First-principles data

a-GeO₂, reaction Ge-O + HBr → Ge-Br + H-O of one molecule with one Ge-O bond, at one 1.75 Å bond picked as typical, with the attacked Ge bonded to 4 O, and the leaving O to 2 Ge at an angle of 135° to the bond, at the transition state
functional: r2SCAN+rVV10
remark: a learned potential made the glass; other bonds change too; the highest of 2 saddles; the attacked bond doesn't fully break
distance of the departing oxygen atom from the attacked germanium atom: 2.04 Å
distance between the attacked Ge and the Br of the molecule: 2.55 Å
distance between the attacking molecule's bromine and the transferring hydrogen: 2.77 Å
O···H distance (leaving atom to transferred atom): 0.98 Å